Calculated properties

Mn3Br2Cl5 (P-1)
functional: r2SCAN+rVV10
formation energy: -1.42 eV/atom

Fr2TiF6 (Fm-3m)
functional: hybrid DFT (HSE06)
formation energy: -3.38 eV/atom

KCuFeF6 (P4/nmm)
functional: r2SCAN+U
formation energy: -2.48 eV/atom

AcMgTl (P63mc)
functional: DFT-PBE
formation energy: -0.31 eV/atom

Ta6CN2 (P-3m1)
functional: DFT (r2SCAN)
formation energy: -0.84 eV/atom

LaYIr4 (R-3m)
functional: DFT (r2SCAN)
formation energy: -0.80 eV/atom

ordered K0.5Li0.5N3 (C2)
functional: DFT (r2SCAN)
formation energy: -0.15 eV/atom

BaMg2Si2 (I4/mmm)
functional: DFT-PBE
formation energy: -0.35 eV/atom